| compound | symmetry | case | method | remark | result |
|---|---|---|---|---|---|
| YScN2 | Pmm2 | P substituting for N (site 7 of 8), 1 in 16 | r2SCAN meta-GGA | - | lattice parameter a 4.826 Å; cell parameter along the b axis 4.754 Å; lattice constant c 9.520 Å; avg. dopant–NN distance (6 neighbors) 2.538 Å; relative change in volume per atom 4.008 % |
| hexagonal Nb$_{5}$Si$_{3}$ | P6$_{3}$/mcm | Pb$_{\mathrm{Si}}$, 1/12 substitution | r2SCAN meta-GGA | - | lattice parameter a 7.595 Å; lattice constant c 5.286 Å; avg. dopant–NN distance (11 neighbors) 2.920 Å; relative change in volume per atom 2.236 % |
| NaSrBi | - | (10-10)-oriented film, thickness ≈ 7 Å, indices referred to the ordered cell | DFT (PBEsol) | - | lattice parameter a 4.919 Å; cell parameter along the b axis 8.305 Å; avg. NN distance r$_{NN}$ 3.181 Å; vertical height h between the lowest and highest atoms 5.665 Å |
| Ge$_{6}$SnSe$_{8}$ | - | I$_{\mathrm{Se}}$ (site 4 of 4) in a sheet, 1/16 substitution | DFT (PBEsol) | - | lattice parameter a 9.106 Å; cell parameter along the b axis 9.115 Å; vertical height h between the lowest and highest atoms 3.455 Å; avg. dopant–NN distance (3 neighbors) 3.009 Å; relative change in area per atom 0.500 % |
| monoclinic CoB$_{2}$O$_{4}$ | C2/c | Ga$_{\mathrm{Co}}$, Ga doping level: 12.5% | r2SCAN meta-GGA | not the ground state | lattice parameter a 9.362 Å; cell parameter along the b axis 5.543 Å; lattice constant c 4.406 Å; avg. dopant–NN distance (6 neighbors) 2.042 Å; relative change in volume per atom 0.779 % |
| trigonal CaGe$_{2}$ | P-3m1 | Sr$_{\mathrm{Ca}}$ (7-fold site), 1/12 substitution | r2SCAN meta-GGA | - | lattice parameter a 3.994 Å; lattice constant c 20.75 Å; avg. dopant–NN distance (7 neighbors) 3.151 Å; relative change in volume per atom 0.963 % |
| tetragonal MoPd$_{3}$ | I4/mmm | - | r2SCAN meta-GGA | - | lattice parameter a 3.851 Å; lattice constant c 8.009 Å |
| Sr3SiO5 | P4/ncc | In substituting for Si, 1 in 4 | r2SCAN meta-GGA | - | lattice parameter a 6.986 Å; lattice constant c 11.10 Å; avg. dopant–NN distance (4 neighbors) 2.011 Å; relative change in volume per atom 3.720 % |
| cubic Cs$_{2}$TlRhCl$_{6}$ | Fm-3m | Br$_{\mathrm{Cl}}$, 1/24 substitution | r2SCAN meta-GGA | - | lattice parameter a 10.72 Å; ⟨d$_{NN}$⟩ at the dopant site 2.474 Å; relative change in volume per atom 0.665 % |
| Ge4Sb2Te7 | R-3m | Cl substituting for Te (site 4 of 4), 1 in 28 | r²SCAN+rVV10 | - | lattice parameter a 4.233 Å; lattice constant c 72.40 Å; avg. dopant–NN distance (6 neighbors) 3.050 Å; relative change in volume per atom -0.130 % |
| triclinic TaNbAsP | P1 | Sn$_{\mathrm{P}}$ (next to 2 Nb and 4 Ta), 1/12 substitution | r2SCAN meta-GGA | - | lattice parameter a 3.398 Å; cell parameter along the b axis 3.421 Å; lattice constant c 17.58 Å; avg. dopant–NN distance (6 neighbors) 2.709 Å; relative change in volume per atom 1.334 % |
| trigonal CdHg$_{3}$Zn$_{2}$S$_{6}$ | P3m1 | Al$_{\mathrm{Zn}}$ (site 1 of 2), Al doping level: 25% | r2SCAN meta-GGA | - | lattice parameter a 4.060 Å; lattice constant c 20.11 Å; avg. dopant–NN distance (4 neighbors) 2.384 Å; relative change in volume per atom 1.179 % |